Calculations on Fr2U3S8 (C2/m) with r2SCAN+rVV10 yield a splitting between the top valence band and the next same-spin band of 0.39 eV.
With DFT-r2SCAN, we obtain for Li3IrO4 (C2/m) a splitting between the top valence band and the next same-spin band of 0.03 eV.
Calculations on hexagonal LuFeO3 (P63cm) with r2SCAN+U yield a splitting between the top valence band and the next same-spin band of 0.00 eV.
Calculations on FeTaMoO6 (P42nm) with r2SCAN+U yield a splitting between the top valence band and the next same-spin band of 0.00 eV.